DFT results

Q: What does Boltzmann equation in r2SCAN+U give for monoclinic Ca2VO3 [C2/m] (temperature: 300) (remark: without scattering by spins)?
A: The average lattice thermal conductivity at 300 K (r2SCAN+U) is 20.59 W/(m·K), the lattice thermal conductivity along the least conductive direction at 300 K (BTE, r2SCAN+U) is 19.71 W/(m·K) and the r2SCAN+U Boltzmann-transport phonon thermal conductivity anisotropy factor (highest/lowest direction) at T = 300 K is 1.12.

Q: What does Boltzmann equation in r2SCAN+U give for triclinic Gd3CuO6 [P-1] (temperature: 300) (remark: without scattering by spins)?
A: The average lattice thermal conductivity at 300 K (r2SCAN+U) is 3.71 W/(m·K), the lattice thermal conductivity along the least conductive direction at 300 K (BTE, r2SCAN+U) is 3.13 W/(m·K) and the r2SCAN+U Boltzmann-transport phonon thermal conductivity anisotropy factor (highest/lowest direction) at T = 300 K is 1.30.

Task: estimate the Boltzmann equation in r2SCAN+U result for cubic nickel monoxide (NiO) [Fm-3m] (temperature: 300) (remark: without scattering by spins).
Answer: average lattice thermal conductivity at 300 K (r2SCAN+U) 42.1 W/(m·K), lattice thermal conductivity along the least conductive direction at 300 K (BTE, r2SCAN+U) 42.14 W/(m·K) and r2SCAN+U Boltzmann-transport phonon thermal conductivity anisotropy factor (highest/lowest direction) at T = 300 K 1.00
Experiment gives it a thermal conductivity of 20 W/(m K) (ceramic, 300 K, 11.5% porosity).

Task: estimate the Boltzmann equation in r2SCAN+U result for orthorhombic LaMoO3 [Pnma] (temperature: 300) (remark: without scattering by spins).
Answer: average lattice thermal conductivity at 300 K (r2SCAN+U) 5.23 W/(m·K), lattice thermal conductivity along the least conductive direction at 300 K (BTE, r2SCAN+U) 5.01 W/(m·K) and r2SCAN+U Boltzmann-transport phonon thermal conductivity anisotropy factor (highest/lowest direction) at T = 300 K 1.08

Task: estimate the Boltzmann equation in r2SCAN+U result for orthorhombic BaSm2CoO5 [Imm2] (temperature: 300) (remark: without scattering by spins).
Answer: average lattice thermal conductivity at 300 K (r2SCAN+U) 2.10 W/(m·K), lattice thermal conductivity along the least conductive direction at 300 K (BTE, r2SCAN+U) 1.53 W/(m·K) and r2SCAN+U Boltzmann-transport phonon thermal conductivity anisotropy factor (highest/lowest direction) at T = 300 K 1.80

Task: estimate the Boltzmann equation in r2SCAN+U result for orthorhombic nickel orthovanadate (Ni3V2O8) [Cmce] (temperature: 300) (remark: without scattering by spins).
Answer: average lattice thermal conductivity at 300 K (r2SCAN+U) 12.48 W/(m·K), lattice thermal conductivity along the least conductive direction at 300 K (BTE, r2SCAN+U) 10.57 W/(m·K) and r2SCAN+U Boltzmann-transport phonon thermal conductivity anisotropy factor (highest/lowest direction) at T = 300 K 1.32

Task: estimate the Boltzmann equation in r2SCAN+U result for monoclinic Mg3FeO4 [C2/m] (temperature: 300) (remark: without scattering by spins).
Answer: average lattice thermal conductivity at 300 K (r2SCAN+U) 19.82 W/(m·K), lattice thermal conductivity along the least conductive direction at 300 K (BTE, r2SCAN+U) 16.63 W/(m·K) and r2SCAN+U Boltzmann-transport phonon thermal conductivity anisotropy factor (highest/lowest direction) at T = 300 K 1.45

Q: What does Boltzmann equation in r2SCAN+U give for ScCrO3 [Pnma] (temperature: 300) (remark: without scattering by spins)?
A: The average lattice thermal conductivity at 300 K (r2SCAN+U) is 5.94 W/(m·K), the lattice thermal conductivity along the least conductive direction at 300 K (BTE, r2SCAN+U) is 5.36 W/(m·K) and the r2SCAN+U Boltzmann-transport phonon thermal conductivity anisotropy factor (highest/lowest direction) at T = 300 K is 1.24.